DFT results

- Sn2PbSi (P-4m2): PBEsol formation enthalpy 0.22 eV/atom
- GeSi3O8 (Cmmm), +3% biaxial strain in the (010) plane: r2SCAN calculated energy gap 3.63 eV